Si dangling bond back-bonded to two Si and one O near the HfSiO4/Si(001) interface, 0.7 Å into the Si from interface 1, the upper (001) face of Si against HfSiO4, total charge 0, reaction: among the atoms of Si• + HCl, a step that breaks O-Hf and O-H and forms Si-H and Si-Cl by HISS (remark: one path at one site in one model; a more direct path may be much lower; the start was held apart, and is no minimum; not checked against measurements) => forward barrier 0.58 eV
gaseous Ru(allyl)Br, name: (allyl)bromoruthenium by G0W0@ωB97X-D3(BJ)//ωB97X-D3(BJ) (remark: not checked against measurements) => binding energy of occupied level 1 (counted from the highest, with levels of like energy grouped) 8.3 eV, binding energy of occupied level 2 (counted from the highest, with levels of like energy grouped) 8.8 eV, binding energy of occupied level 3 (counted from the highest, with levels of like energy grouped) 8.8 eV, binding energy of occupied level 4 (counted from the highest, with levels of like energy grouped) 8.9 eV, binding energy of occupied level 5 (counted from the highest, with levels of like energy grouped) 9.5 eV, binding energy of occupied level 6 (counted from the highest, with levels of like energy grouped) 9.7 eV
reaction Al(CH3)3* → Al(CH3)2* + CH3* on Al-terminated RuAl(100) whose surface already holds 6.5 CH3 per nm², periodic surface cell of 1.07 square nanometres by harmonic transition-state theory on rev-vdW-DF2 (remark: this method missed its lab check on clean surfaces' barriers; the layer rearranges into a higher form than its reference, and a lower one may exist; an adsorbed state may be short-lived; only an estimate, as no saddle converged) => log10 of the backward rate constant in s⁻¹ (300 °C, per site at unit coverages) 6.0
Sb_3/F-TiN(111) (full F layer on the next N sites), most stable 3D or vertical isomer by r²SCAN+rVV10 (remark: an idealized termination) => shortest Sb-Sb distance within the cluster 2.70 Å, shortest distance to a surface F atom 3.51 Å, net Bader charge on the cluster 0.07 e, net Hirshfeld spin moment on the cluster 0.9 μB, adhesion energy against the free cluster frozen in this shape (positive if bound) 0.38 eV
a-SiO2 with F coverage of 4.1 nm⁻², C atom (bonded to 2 H and 2 C; C-C 1.52 Å) of intact adsorbed BuPO3H2, coverage 0.69 × 10¹⁴ cm⁻² by PBEsol ΔSCF on r²SCAN+rVV10 geometries (remark: its lab check passed, but had no case like this; one small patch, and a learned potential made the glass; the surface is metastable, as it has a lower form) => core-level C 1s binding energy (from the vacuum level of the adsorbate-free surface, calibrated to one measured line) 291.02 eV
reaction ScCp2Cl* → Sc(cyclo[CCHCHCHCH])CpCl* + H* on Al/Sc-terminated Al3Sc(111) precovered with 10.3 Sc per nm², periodic surface cell of 2.03 square nanometres by r²SCAN+rVV10//rev-vdW-DF2 (remark: the same calculation in rev-vdW-DF2 missed its lab check on clean surfaces' barriers; the surface itself rearranges) => energy of the transition state relative to the gas-phase reactant -3.24 eV
Pd at the Σ11 (113)[1-10] symmetric tilt grain boundary in fcc Rh, one solute atom per 0.84 nm² by DFT-r2SCAN (remark: this method missed its lab check) => segregation energy from a substitutional site in bulk Rh (negative if bound) (most stable site) -0.17 eV
Ta(CH3)2(NH)Cl2(ads) → Ta(CH3)(NH)Cl2(ads) + CH3(ads) on ε-TaN(10-11) (N termination) by r²SCAN+rVV10//rev-vdW-DF2 (remark: the same calculation in rev-vdW-DF2 missed its lab check) => activation barrier from the adsorbed reactant 0.76 eV
Ti at the Σ9 (114)[1-10] symmetric tilt grain boundary in bcc W, substituting for W, 4.69 solute atoms per nm² by r²SCAN + Landauer transport (remark: this method missed its lab check on pure metals' clean boundaries; may not be converged) => specific resistance added to the clean boundary's 0.020 fΩ m², specific resistance 1.34 fΩ m², mean electron reflection probability 53.9 %, Landauer conductance per area 0.4009 ×10¹⁵ S/m²
m-hafnium oxide, Si-vacancy pair (Si_Hf–V_O), 3-fold Hf-coordinated O site, mean distance 2.08 Å, total magnetic moment 1 μB for q = -1 and 0 μB for q = -2 by DFT-HSE06 (remark: such barriers missed their lab check, and real ones can be far lower) => classical capture barrier from the configuration-coordinate curves (electron capture at charge -1) 0.02 eV, Marcus capture barrier (electron capture at charge -1) 0.02 eV
4H-silicon carbide, complex of Si-site vanadium and H at an interstitial site, at the k site of Si, total magnetic moment 1 μ_B for q = -1 and 2 μ_B for q = -2 by DD-r²SCAN => transition level above valence band (-1/-2) 2.57 eV, transition level below conduction band (-1/-2) 0.94 eV
CH3C(C)NC adsorbed on the AlCl-precovered (3.3 nm⁻²), Al/Co-terminated CoAl(110) surface, periodic surface cell of 0.91 square nanometres by r²SCAN+rVV10//rev-vdW-DF2 (remark: the same calculation in rev-vdW-DF2 missed its lab check on clean surfaces; the slab's lower magnetic state isn't used) => formation energy (against CH4(g), NH3(g) and H2(g)) 4.90 eV